| compound | functional | remark | Γ_ex per path for adatom exchange with a surface atom at 25 °C [s⁻¹] | Γ_ex per path for adatom exchange with a surface atom at 100 °C [s⁻¹] | Γ_ex per path for adatom exchange with a surface atom at 250 °C [s⁻¹] | Γ_ex per path for adatom exchange with a surface atom at 400 °C [s⁻¹] |
|---|---|---|---|---|---|---|
| Mo self-adatom on Mo(110) with 25 at.% In in the outermost layer | transition-state theory on RPBE with r2SCAN+rVV10's prefactor | not checked against measurements; the added element's arrangement is assumed; the prefactor is assumed, and may be tenfold off | 5.2e-20 | 1.7e-13 | 4.8e-06 | 0.064 |
| a single Al adatom on Al(111) with In in a quarter of its top layer | transition-state theory on r2SCAN+rVV10 | not checked against measurements; the added element's arrangement is assumed; the prefactor is assumed, and may be tenfold off | 4000 | 230000 | 2.4e+07 | 3.1e+08 |
| single tantalum atom on the (100) face of copper | transition-state theory on r2SCAN+rVV10 | this method missed its lab check on barriers; functionals disagree on its spin; the prefactor is assumed, and may be tenfold off | 80 | 10000 | 2.6e+06 | 5.5e+07 |
| a single Cu adatom on Ir(110) | transition-state theory on PBEsol | the same calculation in r2SCAN+rVV10 missed its lab check on barriers; the prefactor is assumed, and may be tenfold off | 2.3e-12 | 1.6e-07 | 0.053 | 60 |